Calculated properties

NaCoF3 in Pnma, (100) surface, 5.6 Å film; DFT-PBEsol (remark: not the ground state); surface energy per unit area: 0.48 J/m^2
IrSbP in P21/c; DFT-PBEsol (remark: doubtful); ε(0): 27.1
InGaAsSb in Pmn21, neutral Sb-on-As antisite, 32-atom cell; r2SCAN0+SOC; theoretical width of the largest electronic gap close to EF: 0.775 eV; theoretical electronic gap between occupied and empty levels: 0.775 eV
tetragonal Cr8V in I4/mmm, (110) surface plane, t_film = 12.0 Å; DFT (LDA); density of states N(E) averaged over approximately EF ± 0.2 eV: 0.810 states/eV per atom
3R-niobium diselenide; vdW-DF2; density of states N(E) averaged over approximately EF ± 0.4 eV: 0.768 states/eV per atom
trigonal silver aluminum sulfide in P3m1, zirconium substitutional on silver (Zr_Ag), sublattice concentration 1/9; DFT-PBEsol (remark: doubtful: the moment doesn't fit the electron count, so bands are partly filled on this k-mesh); net μ_spin per cell: 0.522 Bohr magnetons; maximum site-projected spin moment: 0.162 Bohr magnetons
hexagonal Fe2Mn3Si3 in P6_3/mcm; DFT-HSE06; density of states N(E) averaged over approximately EF ± 0.4 eV: 0.273 states/eV per atom; spin polarisation near the Fermi level: -23.82 %; maximum site-projected spin moment: 3.338 Bohr magnetons
NiPt3Ge2 in Pmc21; DFT-HSE06; density of states N(E) averaged over approximately EF ± 0.4 eV: 0.227 states/eV per atom
monoclinic Ga2InAsSb2 in Cm, (010) surface plane, t_film = 6.5 Å; DFT-r2SCAN; theoretical band gap: 0.40 eV
hexagonal Ta4CN3 in P-6m2, arsenic substitutional on nitrogen (As_N) (site 1 of 2), sublattice concentration 1/12; DFT-r2SCAN; substitution energy: 5.01 eV
trigonal SrBa2S3 in P-3m1, (10-10) surface plane, t_film = 15.2 Å; HLE17; VBM depth below vacuum: 4.48 eV
Y2AgCu4Ga3 in C222, Sn substituting for Ga (4-fold site), 1 in 9; r2SCAN+SOC; density of states N(E) averaged over approximately EF ± 0.4 eV: 0.494 states/eV per atom